| formula | case | functional | remark | result |
|---|---|---|---|---|
| Si(111) surface with each topmost Si atom bonded to one H atom | etch step (*Si)GeH2(OH) → *SiH + GeH(OH)(g) (GeH(OH) leaving), 1.15 nm² cell | transition-state theory on RPBE//r2SCAN+rVV10 | r2SCAN+rVV10 missed its lab check on barriers | base-10 logarithm of the rate constant k (s⁻¹) for crossing the activation barrier at 25 °C -9.8; base-10 logarithm of the rate constant k (s⁻¹) for crossing the activation barrier at 250 °C 0.0; base-10 logarithm of the rate constant k (s⁻¹) for crossing the activation barrier at 600 °C 5.2 |
| α-cristobalite SiO2(101) with 4.9 single silanols per nm² | reaction O-Hf(NEtMe)3* + glycol → O-Hf(NEtMe)2(OCH2CH2OH)* + HNEtMe (co-reactant's ligand exchange; following O-H* + Hf(NEtMe)4 → O-Hf(NEtMe)3* + HNEtMe; the grafted Hf is bonded to one O and one OH of the surface), 1.63 nm² cell | transition-state theory on rev-vdW-DF2//r2SCAN+rVV10 | r2SCAN+rVV10 missed its lab check on barriers | log10 k (s⁻¹) for barrier crossing from the adsorbed state, 100 °C 10.6; log10 k (s⁻¹) for barrier crossing from the adsorbed state, 200 °C 11.0; log10 k (s⁻¹) for barrier crossing from the adsorbed state, 300 °C 11.2; log10 k (s⁻¹) for barrier crossing from the adsorbed state, 400 °C 11.4 |